With DFT (PBEsol), we obtain for Cs₂PbCl₂Br₂ (space group I4/mmm) an electron effective mass of 0.31 m0.

With r2SCAN+D3(BJ), we obtain for CaSn₂S₅ (space group Pmmn) an electron effective mass of 0.33 m0.

With EV93, we obtain for CaPdO₃ (space group P6₃22) (remark: doubtful) an electron effective mass of 2.38 m0.

Calculations on scandium(III) selenide (space group R3̄c) with DFT (PBEsol) yield an electron effective mass of 1.01 m0.

With r2SCAN+D3(BJ), we obtain for RbLiTe (space group P4/nmm) an electron effective mass of 0.26 m0.

With DFT (r2SCAN), we obtain for Ba₃SrSe₃Te (space group Pmmm) (remark: doubtful) an electron effective mass of 0.40 m0.

Calculations on In₃Al₃Se₂Te₄ (space group Cm) with r2SCAN+D3(BJ) (remark: doubtful) yield an electron effective mass of 0.43 m0.

With DFT (r2SCAN), we obtain for CoSb₂O₃Br₂ (space group P1̄) (remark: not the ground state; doubtful) an electron effective mass of 4.24 m0.